Simulation summary

r²SCAN+rVV10 run on CdGa₂GeN₄ (Pmn2₁, #31) finished: V/N = 12.1 Å3/atom